{"compound": "WSi2", "space_group": "I4/mmm", "system": "Os on Si's site", "method": "optB86b-vdW on r²SCAN geometries", "remark": "not checked against measurements; may not be converged with the cell's size", "defect formation energy of dissolved Os, chemical potentials fixed by bulk Os and bulk Si [eV]": 3.55}
{"compound": "TiAlN2", "space_group": "I4_1/amd", "system": "rhodium-on-titanium substitution, ordered phase of the alloy", "method": "PBEsol on r²SCAN geometries", "remark": "not checked against measurements", "defect formation energy of dissolved Rh, chemical potentials fixed by bulk Rh and bulk Ti [eV]": 5.19}
{"compound": "Mo3Al", "space_group": "Pm-3n", "system": "potassium-on-molybdenum substitution", "method": "PBEsol on r²SCAN geometries", "remark": "not checked against measurements", "defect formation energy of dissolved K, chemical potentials fixed by bulk K and bulk Mo [eV]": 6.84}
{"compound": "Zr_i in a-SiCN:H ([H] = 39 at.%)", "system": "net charge +3, Fermi energy at midgap, cell average over ground-state sites", "method": "HSE06 on r²SCAN geometries", "remark": "not checked against measurements; the glass is a bond-switching model; the glass settled further in some cells", "solution energy relative to a free Zr atom [eV]": -1.51}
{"compound": "tantalum hemicarbide (Ta2C)", "space_group": "P-3m1", "system": "gallium-on-carbon substitution, chemical potentials bounded by the elemental phases or spontaneous vacancy formation, competing compounds not considered", "method": "optB86b-vdW on r²SCAN geometries", "remark": "not checked against measurements", "dissolution energy of Ga from bulk Ga (Ta-rich) [eV]": 3.58, "dissolution energy of Ga from bulk Ga (C-rich) [eV]": 5.57}
{"compound": "MoP", "space_group": "P-6m2", "system": "Fe on Mo's site", "method": "r²SCAN", "remark": "not checked against measurements", "defect formation energy of dissolved Fe, chemical potentials fixed by bulk Fe and bulk Mo [eV]": 1.41}
{"compound": "TiTaN2", "space_group": "I4_1/amd", "system": "magnesium-on-tantalum substitution, ordered phase of the alloy", "method": "optB86b-vdW on r²SCAN geometries", "remark": "not checked against measurements", "defect formation energy of dissolved Mg, chemical potentials fixed by bulk Mg and bulk Ta [eV]": -0.56}
{"compound": "divanadium nitride (V2N)", "space_group": "P-31m", "system": "one O atom captured by the V monovacancy, relative to the vacancy-free host, O adjacent to 5 V and 2 N, H2O as O source and H2 as by-product, pure V as reservoir for the removed V", "method": "RPBE on rescaled r²SCAN geometries", "remark": "not checked against measurements", "E_sol (no ZPE) [eV]": 2.13, "E_sol incl. r2SCAN ZPE [eV]": 1.94}
{"compound": "iridium monosilicide (IrSi)", "space_group": "Pnma", "system": "molybdenum-on-iridium substitution", "method": "RPBE on r²SCAN geometries", "remark": "not checked against measurements", "defect formation energy of dissolved Mo, chemical potentials fixed by bulk Mo and bulk Ir [eV]": 1.32}
{"compound": "tungsten semicarbide (W2C)", "space_group": "P-31m", "system": "platinum-on-tungsten substitution", "method": "r²SCAN", "remark": "not checked against measurements", "defect formation energy of dissolved Pt, chemical potentials fixed by bulk Pt and bulk W [eV]": 1.32}
{"compound": "trimolybdenum silicide (Mo3Si)", "space_group": "Pm-3n", "system": "silver-on-silicon substitution", "method": "PBEsol on r²SCAN geometries", "remark": "not checked against measurements", "defect formation energy of dissolved Ag, chemical potentials fixed by bulk Ag and bulk Si [eV]": 2.72}
{"compound": "dimolybdenum carbide (Mo2C)", "space_group": "Pbcn", "system": "bismuth-on-carbon substitution, chemical potentials bounded by the elemental phases or spontaneous vacancy formation, competing compounds not considered", "method": "RPBE on r²SCAN geometries", "remark": "not checked against measurements", "dissolution energy of Bi from bulk Bi (Mo-rich) [eV]": 8.34, "dissolution energy of Bi from bulk Bi (C-rich) [eV]": 8.89}
{"compound": "vanadium mononitride (VN)", "space_group": "P-6m2", "system": "interstitial iron atom", "method": "PBEsol on r²SCAN geometries", "remark": "not checked against measurements", "Fe defect formation energy (reference: elemental bulk Fe) [eV]": 7.50}
{"compound": "nickel disilicide (NiSi2)", "space_group": "Fm-3m", "system": "gallium-on-nickel substitution, chemical potentials bounded by the elemental phases or spontaneous vacancy formation, competing compounds not considered", "method": "RPBE on r²SCAN geometries", "remark": "not checked against measurements", "dissolution energy of Ga from bulk Ga (Ni-rich) [eV]": 3.16, "dissolution energy of Ga from bulk Ga (Si-rich) [eV]": 2.22}
{"compound": "amorphous-phase Y2Si2O7", "system": "one Ne atom, guest in the most stable position of one cell, its centre 2.57 Å from the nearest atom of the empty glass, nearest guest–host pair Ne–O at 2.63 Å", "method": "r²SCAN+rVV10", "remark": "not checked against measurements; a learned potential made the glass", "binding energy of the dissolved species in the host (free gas as zero, negative if bound) [eV]": -0.07, "ΔZPE of dissolution [eV]": 0.02}
{"compound": "titanium monosilicide (TiSi)", "space_group": "Pnma", "system": "niobium-on-titanium substitution", "method": "optB86b-vdW on r²SCAN geometries", "remark": "not checked against measurements", "defect formation energy of dissolved Nb, chemical potentials fixed by bulk Nb and bulk Ti [eV]": 0.32}
{"compound": "Bi atom inserted into amorphous La2O3", "system": "net charge 0, mean of per-cell minimum-energy sites", "method": "HSE06 on r²SCAN geometries", "remark": "not checked against measurements; a learned potential made the glass; the glass settled further in some cells; this method may prefer other sites", "solution energy relative to a free Bi atom [eV]": -1.47}
{"compound": "Nb4N3", "space_group": "I4/mmm", "system": "Si on Nb's site, the lowest of the inequivalent sites", "method": "PBEsol on r²SCAN geometries", "remark": "not checked against measurements", "defect formation energy of dissolved Si, chemical potentials fixed by bulk Si and bulk Nb [eV]": 2.88}
{"compound": "Pd2Si", "space_group": "P-62m", "system": "He trapped at a vacancy of Pd, the lowest of the inequivalent Pd sites, He next to 5 Si and 12 Pd, including the vacancy's formation, He taken from He gas, removed Pd referred to the pure element", "method": "PBEsol on rescaled r²SCAN geometries", "remark": "not checked against measurements", "E_sol (no ZPE) [eV]": 2.56, "E_sol incl. r2SCAN ZPE [eV]": 2.64}
{"compound": "TaB2", "space_group": "P6/mmm", "system": "Be on B's site", "method": "optB86b-vdW on r²SCAN geometries", "remark": "not checked against measurements", "defect formation energy of dissolved Be, chemical potentials fixed by bulk Be and bulk B [eV]": -0.24}
{"compound": "niobium diboride (NbB2)", "space_group": "P6/mmm", "system": "interstitial germanium atom", "method": "r²SCAN", "remark": "not checked against measurements; the ideal crystal is unstable in this method; it pushes an atom of B off its site", "Ge defect formation energy (reference: elemental bulk Ge) [eV]": 9.38}
{"compound": "hafnium diboride (HfB2)", "space_group": "P6/mmm", "system": "beryllium-on-boron substitution", "method": "optB86b-vdW on r²SCAN geometries", "remark": "not checked against measurements; may not be converged with the cell's size", "defect formation energy of dissolved Be, chemical potentials fixed by bulk Be and bulk B [eV]": 0.75}
{"compound": "Ag atom inserted into amorphous HfSiO4", "system": "net charge 0, mean of per-cell minimum-energy sites", "method": "r²SCAN+rVV10 on r²SCAN geometries", "remark": "not checked against measurements; a learned potential made the glass; an electronic state is unsure", "formation energy in the Ag-rich limit (bulk Ag reference) [eV]": 1.98, "solution energy relative to a free Ag atom [eV]": -1.19}
{"compound": "Ni2Al3", "space_group": "P-3m1", "system": "La on Al's site, the lowest of the inequivalent sites, rich limits set by the pure elements or spontaneous vacancies, ignoring other compounds", "method": "optB86b-vdW on r²SCAN geometries", "remark": "not checked against measurements", "dissolution energy of La from bulk La (Ni-rich) [eV]": 1.41, "dissolution energy of La from bulk La (Al-rich) [eV]": 2.44}